{"formula": "gas-phase reaction InH2(OEt) → InH + EtOH", "xc": "ωB97M(2)//PBE0-D3(BJ)", "remark": "not checked against measurements", "enthalpy of activation at 298 K (one step) [kJ mol⁻¹]": 185.0}
{"formula": "otherwise H-covered Si(001)-2×1, strained by −1.5% in its plane", "case": "reaction Cl* + H* → HCl(g) (recombinative desorption; both atoms leave one Si atom) with both atoms from the first of two neighbouring top atoms that aren't dimerised (SiH-Cl and SiH-H), 2.29 nm² cell", "xc": "ωB97M-V//r2SCAN+rVV10 with a CCSD(T) cluster correction", "remark": "r2SCAN+rVV10 missed its lab check on barriers", "Ea [eV]": 2.93, "barrier for the back reaction of the adsorbed products [eV]": 0.61}